Compound  Space group  System  Functional  Remark  Highest zone-center phonon [cm⁻¹]
ScNbO4  P-4m2  at 6 GPa  DFT-PBEsol  without LO-TO splitting  681